With GGA-PBEsol, we obtain for CaNi2As2 (space group P4/nmm) (-3% biaxial strain in the (001) plane) (remark: doubtful: the k-mesh, or the interpolation on it, may be too coarse) a density of states within about 0.2 eV of the Fermi energy of 0.563 states/eV per atom.